DFT results

DFT-PBEsol predicts that a single Mo adatom on one layer of pseudomorphic Co on Cu(100) (remark: the same calculation in r2SCAN+rVV10 missed its lab check on metal adatoms; the added element's arrangement is assumed; one such structure, met by chance) has an adsorption energy from the free atom, once it has entered or rearranged the surface of -6.096 eV.